DFT-r2SCAN predicts that the (112) surface of pseudowollastonite (CaSiO3) (C2/c) (ending in O (out of SiO4) over Ca (out of CaSi), O, half a plane of Ca2Si2O4, O, O, Si (out of CaSi), CaO2, SiO3 (out of SiO4) and Ca2SiO2) has an outward relaxation of surface O atoms relative to the slab center of -0.23 angstrom.
DFT-r2SCAN gives the (10-10) surface of Sc2Fe3Si (P63/mmc) (ending in Sc2Fe over 2 Fe) an outward relaxation of surface Sc atoms relative to the slab center of 0.05 angstrom and an outward relaxation of surface Fe atoms relative to the slab center of -0.10 angstrom.
r2SCAN+rVV10 predicts that the MgHg2CdSe4 (001) surface (I-42m) (terminated by a half layer of Hg over 2 Se) has an outward relaxation of surface Hg atoms relative to the slab center of -1.33 angstrom.
DFT-r2SCAN predicts that the FePt4 (121) surface (I4/m) (terminated by FePt4 over FePt4) has an outward relaxation of surface Pt atoms relative to the slab center of 0.00 angstrom and an outward relaxation of surface Fe atoms relative to the slab center of -0.12 angstrom.
r2SCAN+rVV10 predicts that the C14H10Li2O6 (001) surface (P21/c) (terminated by H over H, H and O) has an outward relaxation of surface H atoms relative to the slab center of -0.03 angstrom.
DFT-r2SCAN gives the (110) surface of HfGeO4 (I41/a) (ending in O over O and HfGe) an outward relaxation of surface O atoms relative to the slab center of 0.23 angstrom.
r2SCAN+rVV10 gives the Rb2SbBr6 (331) surface (Fm-3m) (terminated by 2 Br (out of RbBr3) over RbBr (out of RbBr3) and Sb) an outward relaxation of surface Br atoms relative to the slab center of -0.07 angstrom.
DFT-r2SCAN predicts that the SrZnO2 (102) surface (Pnma) (terminated by O over ZnO, Zn and O) has an outward relaxation of surface O atoms relative to the slab center of -0.23 angstrom.
r2SCAN+rVV10 gives the (111) surface of antiperovskite La3InO (Pm-3m) (ending in half a plane of O over La3In) an outward relaxation of surface O atoms relative to the slab center of -0.47 angstrom.
r2SCAN+rVV10 predicts that the InGeTe3 (10-17) surface (R-3) (terminated by Te over Te (out of GeTe), Ge (out of GeTe), In, Te and Te) has an outward relaxation of surface Te atoms relative to the slab center of -0.15 angstrom.
r2SCAN+rVV10 predicts that the BaCuScTe3 (011) surface (Cmcm) (terminated by Cu over 2 Te) has an outward relaxation of surface Cu atoms relative to the slab center of -0.76 angstrom.
DFT-r2SCAN predicts that the Ge(TeO3)2 (010) surface (P21/c) (terminated by O over O, TeO and Ge) has an outward relaxation of surface O atoms relative to the slab center of 0.39 angstrom.
DFT-r2SCAN gives the (0001) surface of Sc5Sn3Si (P63/mcm) (ending in half a plane of Sc2Si over Sc3Sn3) an outward relaxation of surface Sc atoms relative to the slab center of -0.13 angstrom and an outward relaxation of surface Si atoms relative to the slab center of -0.37 angstrom.
DFT-r2SCAN predicts that the Sr2YGaS5 (100) surface (Cmc21) (terminated by Sr2YGaS5 over Sr2YGaS5) has an outward relaxation of surface Sr atoms relative to the slab center of -0.25 angstrom, an outward relaxation of surface Ga atoms relative to the slab center of -0.42 angstrom and an outward relaxation of surface Y atoms relative to the slab center of -0.26 angstrom.
DFT-r2SCAN predicts that the (110) surface of ZnAlCrS4 (Imma) (ending in half a plane of Zn over 2 S) has an outward relaxation of surface Zn atoms relative to the slab center of -1.36 angstrom.
DFT-r2SCAN gives the (011) surface of Ba3Al2N4 (Pnna) (ending in half a plane of N over half a plane of Al, half a plane of N and Ba) an outward relaxation of surface N atoms relative to the slab center of -0.42 angstrom.